DFT results

Q: What does r²SCAN ΔSCF on r²SCAN+rVV10 geometries give for an N atom (bonded to 2 C and Hf, and to Si of the surface; one of 2 alike) of intact adsorbed Hf(NMe2)4 on bare β-Si3N4(10-10) (coverage 0.76 per nm²) (remark: its lab check passed, but had no case like this; at best metastable, as a reacted form is lower; a bond of the surface opens)?
A: The N 1s binding energy (referenced to the vacuum level of the adsorbate-free surface, calibrated to one measured line) is 406.03 eV, the EB(N 1s) − EB(substrate N 1s) is 2.52 eV, the initial-state N 1s chemical shift referenced to the substrate signal is 2.29 eV and the relaxation contribution to the N 1s chemical shift with respect to the substrate peak is 0.23 eV.